Calculated properties

crystal  system  theory  remark  result
clean NiAl(110) slab  C atom (bonded to 3 H and N; one of 4 alike) of intact adsorbed SiH2(NMe2)2, adsorbed at an areal density of 1.08/nm²  r2SCAN on r2SCAN+rVV10 geometries  the hole is probably overscreened in this small cell  Bader charge of C with the core hole (hole charge included) -0.77 e; Bader electrons gained by the adsorbate upon core-hole creation (overestimates the charge transfer) 0.56
H-terminated Si(111) (one H per top-layer Si atom)  C atom (in C5H9O2; bonded to 2 C and O) of reacted acetylacetone (enol) (turned into C5H9O2 (with H from the slab, on Si)), adsorbed at an areal density of 0.87/nm²  r2SCAN on r2SCAN+rVV10 geometries  other products may be lower  ground-state Bader charge of C 0.35 e; Bader charge of C with the core hole (hole charge included) -0.61 e; Bader electrons gained by the adsorbate upon core-hole creation (overestimates the charge transfer) 0.11
clean Ir(111) surface  C atom (in C4H13NSi2; bonded to 3 H and Si; one of 4 alike) of reacted SiMe3(NHSiMe3) (split into C4H13NSi2 (on Ir) and 2 × CH3 (on Ir)), adsorbed at an areal density of 0.98/nm²  r2SCAN on r2SCAN+rVV10 geometries  other products may be lower  ground-state Bader charge of C -0.62 e; peak-to-peak variation of the initial-state carbon 1s shift among like atoms 0.15 eV
a-SiO2 (4.1 OH/nm²)  C atom (in C2F3O2; bonded to 2 O and C) of the adsorbed product of the step OH* + CF3COOH → O2CCF3* + H2O, adsorbed at an areal density of 0.69/nm²  r2SCAN on r2SCAN+rVV10 geometries  one small patch, and a learned potential made the glass; the surface is metastable, as it has a lower form; the product may have lower forms  ground-state Bader charge of C 1.74 e